{"formula": "AlN(0001) slab in which three of every four top aluminum atoms carry NH₂ and the fourth carries NH₃", "case": "reaction N-H* + MoF6 → N-MoF5* + HF, 1.00 nm² supercell", "xc": "rev-vdW-DF2//r2SCAN+rVV10", "remark": "r2SCAN+rVV10 missed its lab check on barriers; a lower path may exist; a proton moves first, over the path's highest saddle; the polar slab has an unscreened field", "transition-state energy of a proton's move on adsorption (relative to the separated reactants) [eV]": 0.24}
{"formula": "amorphous Ta2O5 with 4.7 OH per nm²", "case": "reaction O-H* + MoOCl4 → O-MoOCl3* + HCl, 1.27 nm² cell", "xc": "optB88-vdW//r2SCAN+rVV10", "remark": "r2SCAN+rVV10 missed its lab check on barriers; a lower path may exist; a proton moves first, over the path's highest saddle; one patch of a glass that a learned potential made; the slab has a lower form", "transition-state energy of a proton's move on adsorption (relative to the separated reactants) [eV]": -1.24}